We ran HSE06 on LiAgI2 (space group I-42d) and found that its calculated band gap is 3.73 eV.

We ran r2SCAN on Co2Pt3 (space group R-3m) and found that its volume is 13.9 Å³/atom.

We ran r2SCAN on La3Cu3In (space group Cmcm) and found that its volume is 24.1 Å³/atom.

We ran G0W0@r2SCAN, before the exciton on Ta3O6N (space group Cm) and found that its calculated G0W0 band gap without excitonic effects is 3.59 eV.

When a (103)-oriented Fe2Co surface (space group I4/mmm) is calculated with r2SCAN, the electron work function is 4.91 eV.

We ran HSE06 on scheelite-type SrMoO4 (space group I41/a) and found that its calculated minimum direct band gap is 5.23 eV and its calculated band gap including spin-orbit coupling is 5.23 eV.

When Zr3Mn8Zn (space group P3m1) is calculated with r2SCAN, the net magnetization is 0.00 μB per atom.

When Li2CoSn3O8 (space group R-3m) is calculated with r2SCAN, the volume is 12.0 Å³/atom.